{"compound": "monoclinic InRuO3", "space_group": "#15", "method": "r2SCAN meta-GGA", "magnetic moment per atom [μB per atom]": 0.00}
{"compound": "TeO2F2", "space_group": "P21/c", "method": "r²SCAN+rVV10", "magnetic moment per atom [μB per atom]": 0.00}
{"compound": "monoclinic Rb7K2Pt2C4I5", "space_group": "#11", "method": "r²SCAN+rVV10", "magnetic moment per atom [μB per atom]": 0.00}
{"compound": "tetragonal Ga5Ge2", "space_group": "#123", "method": "r2SCAN meta-GGA", "magnetic moment per atom [μB per atom]": 0.00}
{"compound": "orthorhombic Pd3AgGe", "space_group": "#38", "method": "r2SCAN meta-GGA", "magnetic moment per atom [μB per atom]": 0.00}
{"compound": "InGa2AlO6", "space_group": "Pmma", "method": "r2SCAN meta-GGA", "magnetic moment per atom [μB per atom]": 0.00}
{"compound": "Tl2SiTeO6", "space_group": "P-31c", "method": "r²SCAN+rVV10", "magnetic moment per atom [μB per atom]": 0.00}
{"compound": "orthorhombic BeAlVSiO6", "space_group": "#33", "method": "r²SCAN+U", "magnetic moment per atom [μB per atom]": 0.00}
{"compound": "hexagonal MoTcP2", "space_group": "#194", "method": "r2SCAN meta-GGA", "magnetic moment per atom [μB per atom]": 0.00}
{"compound": "tetragonal ScRuSn2", "space_group": "#129", "method": "r2SCAN meta-GGA", "magnetic moment per atom [μB per atom]": 0.00}
{"compound": "monoclinic Sr2YF7", "space_group": "#8", "method": "r2SCAN meta-GGA", "magnetic moment per atom [μB per atom]": 0.00}
{"compound": "Sr2MnCrAsO3", "space_group": "P4/nmm", "method": "r2SCAN meta-GGA", "magnetic moment per atom [μB per atom]": 0.00}
{"compound": "tetragonal Sc3Ag", "space_group": "#140", "method": "r2SCAN meta-GGA", "magnetic moment per atom [μB per atom]": 0.00}
{"compound": "orthorhombic In3Ga2Sb5", "space_group": "#36", "method": "r²SCAN+rVV10", "magnetic moment per atom [μB per atom]": 0.00}
{"compound": "tetragonal Mn2Os2O7", "space_group": "#98", "method": "r²SCAN+U", "magnetic moment per atom [μB per atom]": 0.00}
{"compound": "triclinic ScAlSiO5", "space_group": "#2", "method": "r2SCAN meta-GGA", "magnetic moment per atom [μB per atom]": 0.00}
{"compound": "Fe2Be", "space_group": "Cmcm", "method": "DFT (PBEsol)", "magnetic moment per atom [μB per atom]": 1.27}
{"compound": "monoclinic NiZrN2", "space_group": "#12", "method": "r2SCAN meta-GGA", "magnetic moment per atom [μB per atom]": 0.00}
{"compound": "trigonal Sr4FeCu2ZnGe4", "space_group": "#156", "method": "r2SCAN meta-GGA", "magnetic moment per atom [μB per atom]": 0.00}
{"compound": "triclinic Fe8B15C", "space_group": "#1", "method": "r2SCAN meta-GGA", "magnetic moment per atom [μB per atom]": 0.00}
{"compound": "monoclinic nickel dithiocyanate (Ni(SCN)2)", "space_group": "#12", "method": "r²SCAN+rVV10", "remark": "the magnetic order is undecided", "magnetic moment per atom [μB per atom]": 0.29}
{"compound": "triclinic Sr2GeO3", "space_group": "#2", "method": "r2SCAN meta-GGA", "magnetic moment per atom [μB per atom]": 0.00}
{"compound": "orthorhombic SrMgFe2", "space_group": "#71", "method": "r2SCAN meta-GGA", "remark": "the magnetic order is undecided", "magnetic moment per atom [μB per atom]": 1.35}
{"compound": "tetragonal Sr3Ge2O7", "space_group": "#139", "method": "r2SCAN meta-GGA", "magnetic moment per atom [μB per atom]": 0.00}